Task: estimate the r2SCAN result for Zr2Rh5Si in Pbam.
Answer: average interband ε₂ between 800 and 2500 nm 26

Task: estimate the r2SCAN result for Y2Cu3ZnGe4 in P-4m2.
Answer: average interband ε₂ between 800 and 2500 nm 24